Simulation summary

- orthorhombic perovskite sodium uranate(V), (1 0 0) facet, outermost layer 2 O, subsurface NaO, from the bulk band edges: hybrid DFT (HSE06) electron affinity 2.08 eV
- monoclinic Ba$_{2}$BiTaO$_{6}$, Pb replacing Bi (Pb$_{\mathrm{Bi}}$): r²SCAN with HSE06 band edges (remark: The perfect crystal gains by a distortion that a defect or a carrier set off in another calculation, so it is probably unstable at 0 K, and these numbers are for the undistorted form) zero phonon line (electron capture at charge 0) 2.79 eV, relaxation energy (electron capture at charge 0) 0.98 eV, mean phonon energy (electron capture at charge 0) 74 meV, lower bound on the Huang Rhys factor (electron capture at charge 0) 13.2, classical barrier to nonradiative capture (electron capture at charge 0) 0.84 eV, emission peak if radiative (electron capture at charge 0) 1.81 eV
- Cd$_{4}$Te$_{3}$S [Pmn2$_{1}$], (0 1 0) facet, outermost layer Cd$_{2}$Te$_{2}$, subsurface CdS, from the bulk band edges: hybrid DFT (HSE06) electron affinity 4.29 eV
- Zn(In$_{x}$Al$_{1-x}$)$_{2}$Te$_{4}$ (x = 0.75) [I$\bar{4}$], disordered solid solution: r²SCAN+rVV10 volume 32.6 Å³/atom
- dysprosium niobate [I4$_{1}$/a], N replacing O (N$_{\mathrm{O}}$): r²SCAN with HSE06 band edges (remark: further charges may be stable) unpaired electrons (charge +3) 0.00, unpaired electrons (charge +2) 1, unpaired electrons (charge +1) 0.00, unpaired electrons (charge 0) 1, unpaired electrons (charge -1) 0.00
- melilite-type barium magnesium disilicate, neutral missing Ba atom (V$_{\mathrm{Ba}}$), Ba-rich chemical potentials: DFT (r2SCAN) unrelaxed formation energy 11.53 eV, change of net moment 2 μB
- sodium zinc phosphate [P2$_{1}$/c], Mn replacing Zn (Mn$_{\mathrm{Zn}}$): r²SCAN with HSE06 band edges zero phonon line (electron capture at charge +1) 4.18 eV, relaxation energy (electron capture at charge +1) 1.54 eV, mean phonon energy (electron capture at charge +1) 84 meV, classical barrier to nonradiative capture (electron capture at charge +1) 1.13 eV, emission peak if radiative (electron capture at charge +1) 2.64 eV, emission width at 300 K (electron capture at charge +1) 0.88 eV
- Tm$_{3}$Ni$_{6}$Al$_{2}$ [Im$\bar{3}$m], (1 0 0) facet, outermost layer 4 Ni, subsurface Tm and, on the other side, outermost layer Tm$_{4}$Ni$_{4}$, subsurface 4 Ni: DFT (r2SCAN) mean surface energy 1.81 J/m², mean tensile surface stress averaged over directions 0.9 N/m
- tetradymite-type Sb$_{2}$Te$_{2}$Se [R$\bar{3}$m], Se on the Te site (Se$_{\mathrm{Te}}$), at the chemical potential limit most favorable to the defect: r²SCAN+rVV10 with HSE06 band edges formation energy with Fermi level at valence band top (charge 0) 0.05 eV
- Ca$_{2}$BiO$_{2}$(AsO$_{4}$) [Cmc2$_{1}$], Pb replacing Bi (Pb$_{\mathrm{Bi}}$): r²SCAN with HSE06 band edges unpaired electrons (charge +1) 0.00, unpaired electrons (charge 0) 1, unpaired electrons (charge -1) 0.00
- kyanite (Al$_{2}$SiO$_{5}$), P replacing Si (P$_{\mathrm{Si}}$), 2i position, fractional coordinates 0.21, 0.7, 0.07: r²SCAN with HSE06 band edges emission width at 300 K (hole capture at charge -1) 1.09 eV
- BaZnS$_{2}$ [Pnma], (1 0 1) facet, outermost layer Ba, subsurface Zn, from the bulk band edges: r²SCAN+rVV10 electron affinity 2.70 eV
- SrCaTeSe [R3m], N replacing Se (N$_{\mathrm{Se}}$): r²SCAN+rVV10 with HSE06 band edges (remark: further charges may be stable) zero phonon line (electron capture at charge 0) 1.71 eV, relaxation energy (electron capture at charge 0) 0.59 eV, mean phonon energy (electron capture at charge 0) 20 meV, lower bound on the Huang Rhys factor (electron capture at charge 0) 30.0, classical barrier to nonradiative capture (electron capture at charge 0) 0.54 eV, emission peak if radiative (electron capture at charge 0) 1.13 eV
- 1:2 ordered perovskite barium magnesium tantalate, Ti replacing Ta (Ti$_{\mathrm{Ta}}$): r²SCAN with HSE06 band edges unpaired electrons (charge +1) 0.00, unpaired electrons (charge 0) 1, unpaired electrons (charge -1) 0.00
- K$_{3}$(SeO$_{4}$)F [I4/mcm], Sr replacing K (Sr$_{\mathrm{K}}$), 8h site at (0.19, 0.69, 0): hybrid DFT (HSE06) (remark: further charges may be stable) transition level above valence band (+1/-1) 5.17 eV, transition level below conduction band (+1/-1) 1.04 eV
- eta-carbide-type W$_{3}$Fe$_{3}$N, (1 0 0) facet, outermost layer Fe$_{2}$N$_{2}$, subsurface 2 Fe: DFT (r2SCAN) work function 4.23 eV